Computed values

Heusler Ni₂MnSn [Fm-3m], (1 1 0) slab, thickness t = 4.3 Å | GGA-PBE | magnetic moment 1.14 μB per atom
Fe2PtPd [Pmmm], (110) surface, 6.5 Å film | GGA-PBEsol (remark: doubtful) | spin polarisation near the Fermi level -66.03 %
CoAg [R-3m], (11-20) surface, 8.0 Å film | GGA-PBE | magnetic moment 0.85 μB per atom
L10 PdPt, (1 1 0) slab, thickness t = 17.5 Å | r2SCAN+rVV10 (remark: doubtful: it includes the strain energy of another functional's geometry) | surface energy 2.24 J/m²